Computed values

1. Ni$_3$Al (trinickel aluminide) (Pmmn, no. 59): r²SCAN average volume per atom 11.0 Å^3/atom
2. Rb$_2$KOCl (Cmcm, no. 63): SevenNet-l3i5 (machine-learned potential) average volume per atom 30.7 Å^3/atom
3. La$_2$PoTe (P4/mmm, no. 123): r²SCAN average volume per atom 35.5 Å^3/atom
4. CaInN (P4/nmm, no. 129): GGA-PBEsol average volume per atom 17.9 Å^3/atom
5. Ti4VFe5 (P4/mmm): GGA-PBEsol average volume per atom 12.2 Å^3/atom
6. V$_3$W$_3$Mo$_2$ (Immm, no. 71): PET-OMAD-S (machine-learned potential) average volume per atom 14.5 Å^3/atom
7. Zr$_2$TaSe$_6$ (R$\bar{3}$, no. 148): r2SCAN+D3(BJ) average volume per atom 24.1 Å^3/atom
8. NaLa$_2$TlSe$_3$S (Pm, no. 6): r²SCAN average volume per atom 30.1 Å^3/atom
9. Cu3In2 (P-3m1): SevenNet-0 (machine-learned potential) average volume per atom 17.1 Å^3/atom
10. Au5Cu2Ni2 (Imm2): SevenNet-0 (machine-learned potential) average volume per atom 15.2 Å^3/atom
11. Ru$_2$Ir$_2$Co$_5$Pt (C2/m, no. 12): MACE-MPA-0 (machine-learned potential) average volume per atom 13.0 Å^3/atom
12. Ba$_2$CN$_2$BrCl (P1, no. 1): PET-MAD-S 1.6 (machine-learned potential) average volume per atom 25.9 Å^3/atom
13. CoPd$_2$Sb$_8$ (P$\bar{1}$, no. 2): r²SCAN average volume per atom 23.6 Å^3/atom
14. Ta$_3$NbIr$_2$Al$_6$ (P3m1, no. 156): BEEF-vdW average volume per atom 15.6 Å^3/atom
15. CsRb$_2$Au$_3$Sb$_2$ (C2/m, no. 12): GGA-PBEsol average volume per atom 32.8 Å^3/atom
16. TiNi5Cu2 (I4/mmm): r2SCAN+rVV10 average volume per atom 11.0 Å^3/atom